Computed values

At the r2SCAN+rVV10 level, tetragonal Pt₂HfMgSb₂ (P4̄m2, tetragonal) shows a volume per atom of 21.0 Å³/atom.